Calculated properties

r²SCAN-D4//ωB97X-D3(BJ) predicts that the gas-phase dissociative ionization e⁻ + PCl2(OtBu) → PCl(OtBu)⁺ + Cl + 2 e⁻ (remark: not checked against measurements) has a thermochemical threshold E$_{th}$(0 K) of 10.57 eV.
CCSD(T)//ωB97X-D3(BJ) predicts that the gas-phase ion-pair dissociation e⁻ + TaOI → TaI⁺ + O⁻ + e⁻ (remark: not checked against measurements; a ground state's spin is unsure) has a thermochemical threshold E$_{th}$(0 K) of 13.89 eV.
B2GP-PLYP-D3(BJ)//ωB97X-D3(BJ) gives the gas-phase electron-impact dissociative ionization GeOF + e⁻ → O⁺ + GeF + 2e⁻ (remark: not checked against measurements) a thermochemical threshold E$_{th}$(0 K) of 17.47 eV.
CCSD(T)//ωB97X-D3(BJ) predicts that the gas-phase ion-pair formation e⁻ + Ga(OMe)3 → Ga(OMe)2⁻ + OCH3⁺ (rearranged) + e⁻ (remark: not checked against measurements) has a thermochemical threshold E$_{th}$(0 K) of 8.79 eV.
PBE0-D3(BJ)//ωB97X-D3(BJ) predicts that the gas-phase dissociative ionization e⁻ + TeHPh → TePh⁺ + H + 2 e⁻ (remark: not checked against measurements) has a thermochemical threshold E$_{th}$(0 K) of 10.40 eV.
PBE0-D3(BJ)//ωB97X-D3(BJ) gives the gas-phase electron-impact dissociative ionization HfCl$_{3}$(NSi$_{2}$H$_{6}$) + e⁻ → Cl⁺ + HfCl$_{2}$(NSi$_{2}$H$_{6}$) + 2e⁻ (remark: not checked against measurements) a thermochemical threshold E$_{th}$(0 K) of 18.21 eV.
B2GP-PLYP-D3(BJ)//ωB97X-D3(BJ) predicts that the gas-phase ion-pair formation e⁻ + AsCl2(SMe) → AsCl(SMe)⁺ + Cl⁻ + e⁻ (remark: not checked against measurements) has a thermochemical threshold E$_{th}$(0 K) of 7.18 eV.
CCSD(T)//ωB97X-D3(BJ) gives the EI fragmentation SnF(NH$_{2}$) + e⁻ → [NH$_{2}$]⁺ + SnF + 2e⁻ (gas phase) (remark: not checked against measurements) a thermochemical threshold E$_{th}$(0 K) of 14.49 eV.
ωB97M-V//ωB97X-D3(BJ) predicts that the gas-phase dissociative ionization e⁻ + GeClI → GeI + Cl⁺ + 2 e⁻ (remark: not checked against measurements) has a thermochemical threshold E$_{th}$(0 K) of 16.93 eV.
B2GP-PLYP-D3(BJ)//ωB97X-D3(BJ) predicts that the gas-phase ion-pair formation e⁻ + AlMe3(AsH3) → AlMe3⁻ + AsH3⁺ + e⁻ (remark: not checked against measurements) has a thermochemical threshold E$_{th}$(0 K) of 10.14 eV.
r²SCAN-D4//ωB97X-D3(BJ) gives the gas-phase dissociative ionization e⁻ + GeMeI3 → GeMeI2 + I⁺ + 2 e⁻ (remark: not checked against measurements) a thermochemical threshold E$_{th}$(0 K) of 12.90 eV.
B2GP-PLYP-D3(BJ)//ωB97X-D3(BJ) gives the gas-phase electron-impact dissociative ionization SiFBr$_{2}$ + e⁻ → Br⁺ + SiFBr + 2e⁻ (remark: not checked against measurements) a thermochemical threshold E$_{th}$(0 K) of 13.77 eV.
ωB97M-V//ωB97X-D3(BJ) predicts that the gas-phase dissociative electron attachment e⁻ + ZrCp(NMe2)3 → Zr(NMe2)3 + Cp⁻ (remark: not checked against measurements) has a thermochemical threshold E$_{th}$(0 K) of 2.41 eV.
PBE0-D3(BJ)//ωB97X-D3(BJ) predicts that electron-impact ion-pair formation of As⁺ and S⁻ from gas-phase AsS (remark: not checked against measurements; an atom's spin-orbit lowering may be too small) has a thermochemical threshold E$_{th}$(0 K) of 11.75 eV.
ωB97M-V//ωB97X-D3(BJ) predicts that the gas-phase dissociative electron attachment e⁻ + AlMe2(OSiMe3) → AlMe2 + OSiMe3⁻ (remark: not checked against measurements) has a thermochemical threshold E$_{th}$(0 K) of 3.04 eV.
CCSD(T)//ωB97X-D3(BJ) gives the gas-phase electron-impact dissociative ionization e + SiOI$_{2}$ → SiOI⁺ + I + 2e (remark: not checked against measurements) a thermochemical threshold E$_{th}$(0 K) of 11.29 eV.
B2GP-PLYP-D3(BJ)//ωB97X-D3(BJ) gives the gas-phase electron-impact dissociative ionization CoOI + e⁻ → O⁺ + CoI + 2e⁻ (remark: not checked against measurements) a thermochemical threshold E$_{th}$(0 K) of 17.70 eV.
r²SCAN-D4//ωB97X-D3(BJ) predicts that the gas-phase dipolar dissociation e⁻ + C$_{2}$F$_{3}$ → CF$_{2}$⁻ + CF⁺ + e⁻ (parent molecule: trifluorovinyl radical) (remark: not checked against measurements) has a thermochemical threshold E$_{th}$(0 K) of 12.19 eV.
r²SCAN-D4//ωB97X-D3(BJ) predicts that the gas-phase dissociative ionization e⁻ + MoBr2(CO)4 → MoBr(CO)4 + Br⁺ + 2 e⁻ (remark: not checked against measurements) has a thermochemical threshold E$_{th}$(0 K) of 14.31 eV.
PBE0-D3(BJ)//ωB97X-D3(BJ) predicts that the gas-phase dissociative electron attachment e⁻ + TiCpF3 → TiCpF2⁻ + F (remark: not checked against measurements; a ground state's spin is unsure) has a thermochemical threshold E$_{th}$(0 K) of 4.61 eV.
ωB97M-V//ωB97X-D3(BJ) gives the dissociative attachment process e + SiCl$_{4}$ → Cl + SiCl$_{3}$⁻ in the gas phase (remark: not checked against measurements) a thermochemical threshold E$_{th}$(0 K) of 1.71 eV.
CCSD(T)//ωB97X-D3(BJ) gives the dissociative attachment process e + MoHCl$_{2}$ → Cl + MoHCl⁻ in the gas phase (remark: not checked against measurements) a thermochemical threshold E$_{th}$(0 K) of 2.06 eV.
r²SCAN-D4//ωB97X-D3(BJ) predicts that the gas-phase dissociative ionization e⁻ + Zn(NHMe) → Zn + NHMe⁺ (rearranged) + 2 e⁻ (remark: not checked against measurements) has a thermochemical threshold E$_{th}$(0 K) of 6.92 eV.
B2GP-PLYP-D3(BJ)//ωB97X-D3(BJ) predicts that the gas-phase dissociative electron attachment e⁻ + WCp(CO)(NO) → W(CO)(NO) + Cp⁻ (remark: not checked against measurements; the double hybrid and the other functionals disagree; a ground state's spin is unsure; spin-contaminated) has a thermochemical threshold E$_{th}$(0 K) of 4.12 eV.